We ran PET-OMat-S (machine-learned potential) on Cu₃AgIn₅ in I4̄m2 (under +4.5% shear between [001] and [100]) and found that its strain energy Es is 2.262 meV atom⁻¹ and its shearing stress (τ) is 0.802 GPa. We ran MACE-MPA-0 (machine-learned potential) on Sr₂HfTiO₆ in I4/m (under +4.5% shear between [001] and [110]) and found that its strain energy Es is 6.738 meV atom⁻¹ and its shearing stress (τ) is 4.120 GPa. When SrSn₂Se₃ in Immm (-1.2% uniaxial deformation along [010]) is calculated with PET-OMAD-S (machine-learned potential), the strain energy Es is 1.585 meV atom⁻¹ and the longitudinal stress in uniaxial tension (+) or compression (−) is -1.554 GPa. When AuBe5-type UNi₅ (under biaxial strain of +1.5% in the (111) plane) is calculated with PET-OMat-S (machine-learned potential), the strain energy Es is 5.861 meV atom⁻¹ and the average in-plane stress (tensile positive) is 4.701 GPa. We ran DFT (r2SCAN) on Zr₄N₃ in R3m ((0001)-plane biaxial strain: +1.6%, cell clamped out of plane) and found that its strain energy Es is 9.806 meV atom⁻¹ and its average in-plane stress (tensile positive) is 6.997 GPa. We ran MEAM (force field) on Fe₃Al in Fm3̄m (-0.75% uniaxial deformation along [110]) and found that its strain energy Es is 0.456 meV atom⁻¹ and its longitudinal stress in uniaxial tension (+) or compression (−) is -1.625 GPa. When CsLaSn₂O₆ in P4/mmm (-0.5% uniaxial deformation along [001]) is calculated with DFT-PBEsol, the strain energy Es is 0.327 meV atom⁻¹ and the longitudinal stress in uniaxial tension (+) or compression (−) is -1.296 GPa. When Zr2HfPdSi4 in Pm (+3.6% uniaxial strain along [100]) is calculated with MACE-MPA-0 (machine-learned potential), the strain energy Es is 7.998 meV atom⁻¹ and the longitudinal stress in uniaxial tension (+) or compression (−) is 3.777 GPa. When Hf₂S in P6₃/mmc (uniaxially strained by -2.4% along [11̄00], zero transverse strain) is calculated with MACE-MPA-0 (machine-learned potential), the strain energy Es is 8.897 meV atom⁻¹ and the longitudinal stress in uniaxial tension (+) or compression (−) is -5.984 GPa. When Cd₂Hg₄S₃Se₃ in P3m1 (under biaxial strain of +3.6% in the (0001) plane) is calculated with DFT (r2SCAN), the strain energy Es is 18.51 meV atom⁻¹ and the average in-plane stress (tensile positive) is 2.960 GPa. When Pb4SSe2Te in F222 (+1.5% biaxial strain in the (110) plane) is calculated with PET-OMAD-S (machine-learned potential), the strain energy Es is 3.234 meV atom⁻¹ and the average in-plane stress (tensile positive) is 1.159 GPa. When high tridymite (SiO₂) (under +2.25% shear between [112̄0] and [0001]) is calculated with PBEsol+D3, the strain energy Es is 1.160 meV atom⁻¹ and the shearing stress (τ) is 0.957 GPa. When Fr₃RbCu₄ in Pmmm ((001)-plane biaxial strain: +1%, cell clamped out of plane) is calculated with r²SCAN+rVV10+SOC, the strain energy Es is 0.634 meV atom⁻¹ and the average in-plane stress (tensile positive) is 0.267 GPa. When ordered Mg₀.₂Hg₀.₈S in P3m1 (-1% uniaxial deformation along [11̄00]) is calculated with DFT (r2SCAN), the strain energy Es is 0.367 meV atom⁻¹ and the longitudinal stress in uniaxial tension (+) or compression (−) is -0.423 GPa. We ran DFT-PBEsol on Föppl-structure LiO (under biaxial strain of -1.5% in the (101̄0) plane) and found that its strain energy Es is 2.596 meV atom⁻¹ and its average in-plane stress (tensile positive) is -2.871 GPa. When Na₂H₁₆SO₁₂ in P1̄ (under biaxial strain of +0.75% in the (001) plane) is calculated with rVV10, the strain energy Es is 0.156 meV atom⁻¹ and the average in-plane stress (tensile positive) is 0.398 GPa.